Computed values

At the OFR2 level, C₂N₃Zr₅ (P-6m2) (on the lattice of Nb5C2N3) shows a DOS near E_F (about ±0.2 eV) of 0.458 states/eV per atom.
At the HSE06 level, CNSiZr (R3m) (on the lattice of AlZrCN) shows a DOS near E_F (about ±0.2 eV) of 0.255 states/eV per atom and an average electron speed at the Fermi level of 6.502 10⁵ m/s.
According to SevenNet-l3i5 (machine-learned potential), Al₆AsP₂Sb₃ (P3m1) (remark: without LO-TO splitting) has a top zone-centre optical mode of 402 cm⁻¹.
According to r²SCAN, Cu₃KSSe (P3m1) has a hole effective mass m_h* harmonically averaged over directions of 0.601 m_0.